When Hg3S2Se (P3m1) is calculated with PET-OMat-S+D3(BJ) (machine-learned potential), the E_form is -0.2 eV per atom.
When TmFe2Si2 (I4/mmm) is calculated with MACE-MPA-0 (machine-learned potential), the E_form is -0.7 eV per atom.
We ran DFT-r2SCAN on ZnCd3Si4As8 (C2) and found that its E_form is -0.2 eV per atom.
We ran DFT-r2SCAN on BaSbAsP (C2) and found that its E_form is -0.7 eV per atom.
We ran vdW-DF-cx on Ti3W (Cmcm) (remark: doubtful: it includes the strain energy of another functional's geometry) and found that its E_form is 0.0 eV per atom.
We ran DFT-r2SCAN on Zr3In (P63/mmc) and found that its E_form is -0.3 eV per atom.
We ran rev-vdW-DF2 on In2Ga2Se3Te (Pm) and found that its E_form is -0.4 eV per atom.
We ran DFT-r2SCAN on Li2PbSnS2Se2 (P2) and found that its E_form is -0.9 eV per atom.
We ran r²SCAN-L on HfTi2Te6 (P-31m) (remark: doubtful: it includes the strain energy of another functional's geometry) and found that its E_form is -0.8 eV per atom.
When ZnPbF6 (R-3) is calculated with DFT-PBEsol, the E_form is -2.1 eV per atom.
When TiCu5Au4 (C2/m) is calculated with DFT (LDA) (remark: doubtful: it includes the strain energy of another functional's geometry), the E_form is -0.1 eV per atom.
When OsFeP2 (Pmc21) is calculated with DFT-r2SCAN, the E_form is -0.3 eV per atom.